{"compound": "L10 FeNi (110)", "space_group": "P4/mmm, tetragonal", "system": "5.2 Å thin film", "method": "AM05", "net moment [μB per atom]": 1.71}
{"compound": "HfTaZr₂Ti₄Si₈", "space_group": "Cm, monoclinic", "method": "revTPSS", "remark": "doubtful: it includes the strain energy of another functional's geometry", "energy of mixing from HfZrTi2Si4 and TaZrTi2Si4 in the Pm structure [meV/atom]": -1.167}